Crystal	Space group	System	Theory	Remark	Surface energy σ [J/m2]
YAu$_{2}$Al$_{2}$	#139	(100) surface, thickness t = 10.2 Å	DFT-HSE06	doubtful: it includes the strain energy of another functional's geometry	1.37
TaPt$_{5}$	#65	(010) surface, thickness t = 5.9 Å	r2SCAN+SOC	doubtful: it includes the strain energy of another functional's geometry	1.73